Simulation summary

Crystal & Space group & Theory & Remark & Result & observed \\
\hline
Hg2Sb2O7 & #227 & DFT-HSE06 & - & calculated smallest direct band-gap energy Eg,dir 1.74 eV; calculated band gap including spin-orbit coupling 1.34 eV; calculated lowest direct energy gap with spin–orbit effects 1.52 eV & - \\
C5H5Ag2Cl2NS & #14 & r2SCAN+rVV10 & - & calculated smallest direct band-gap energy Eg,dir 2.07 eV & - \\
CsICl2 & #166 & r2SCAN+rVV10 & - & calculated smallest direct band-gap energy Eg,dir 2.74 eV; calculated band gap including spin-orbit coupling 2.37 eV & - \\
MgZnCoF6 & #163 & DFT-HSE06 & - & calculated smallest direct band-gap energy Eg,dir 5.26 eV & - \\
Cs2HgTl2Te2 & #12 & DFT-HSE06 & - & calculated smallest direct band-gap energy Eg,dir 1.46 eV; calculated band gap including spin-orbit coupling 0.89 eV; calculated lowest direct energy gap with spin–orbit effects 1.31 eV & - \\
Ca2GdBiO6 & #146 & DFT-HSE06 & - & calculated smallest direct band-gap energy Eg,dir 3.77 eV; calculated band gap including spin-orbit coupling 3.60 eV & - \\
HgCdS2 & #11 & DFT-HSE06 & - & calculated smallest direct band-gap energy Eg,dir 1.43 eV; calculated band gap including spin-orbit coupling 1.44 eV; calculated lowest direct energy gap with spin–orbit effects 1.44 eV & - \\
RbCeMnS3 & Cmcm & DFT-HSE06 & - & calculated smallest direct band-gap energy Eg,dir 3.12 eV & - \\
claudetite (As2O3) & - & DFT-HSE06 & - & calculated smallest direct band-gap energy Eg,dir 4.21 eV; calculated band gap including spin-orbit coupling 3.97 eV & band gap 4.0 eV (monoclinic) \\
MgZrSe2 & #194 & DFT-HSE06 & - & calculated smallest direct band-gap energy Eg,dir 1.27 eV; calculated band gap including spin-orbit coupling 0.65 eV & - \\
TlBiMgBr6 & #163 & DFT-HSE06 & - & calculated smallest direct band-gap energy Eg,dir 3.68 eV; calculated band gap including spin-orbit coupling 2.66 eV; calculated lowest direct energy gap with spin–orbit effects 2.66 eV & - \\
Sr2PrSbO6 & P21/c & DFT-HSE06 & 4f levels left out & calculated smallest direct band-gap energy Eg,dir 5.66 eV; calculated band gap including spin-orbit coupling 5.46 eV; calculated lowest direct energy gap with spin–orbit effects 5.66 eV & - \\